Calculated properties

DFT-PBEsol predicts that Mn2Pt3Ni3 (P1) has a density of states within about 0.4 eV of the Fermi level of 1.172 states/eV per atom and a largest spin moment on one atom of 2.946 μB. PET-OMat-S (machine-learned potential) predicts that Hf3TaSiGe (Aem2, #39) has a volume of 18.4 Å³/atom. MACE-MPA-0+D3(BJ) (machine-learned potential) predicts that Mg3Sn2ZnO6 (P4mm) has a volume of 15.7 Å³/atom. DFT (LDA) predicts that SNAS (Sr3Al3Si2NbO14) (remark: doubtful: it includes the strain energy of another functional's geometry) has a formation energy of -3.33 eV/atom. HSE06+BSE gives C18H16Cl2N4O2S2 (P-1, #2) a binding energy of the lowest direct exciton of 1.656 eV and an energy of the lowest bright exciton of 2.908 eV. DFT-PBEsol predicts that Li2AgAsI6 (R-3, #148) (at 6 GPa) has a volume of 25.6 Å³/atom. hybrid DFT (HSE06) gives Ni2PdIn4 (R-3m) a calculated band gap of 0.00 eV. optB88-vdW gives In2Al3N4Sb (Imm2) a formation energy of -0.62 eV/atom. PBEsol+DMFT predicts that CoAu5In2Bi2 (P3m1) (at 0.5 GPa) has a largest lasting moment of a d shell in the paramagnet of 0.401 μB, a largest instantaneous moment of a d shell of 1.446 μB and a mass enhancement of the quasiparticles of 1.326. r2SCAN+D3(BJ)-ATM gives C4H12I6O4Ta2 (P-1, #2) (remark: doubtful) a mean electron effective mass of 6.21 m_e. DFT-PBEsol predicts that C15 NbCo2 (Fd-3m) has a density of states within about 0.2 eV of the Fermi level of 1.577 states/eV per atom. DFT (r2SCAN) predicts that Y3MnO (P4/mbm, #127) has a density of states within about 0.2 eV of the Fermi level of 0.679 states/eV per atom, a spin polarisation near the Fermi level of -14.32 % and a largest spin moment on one atom of 4.456 μB.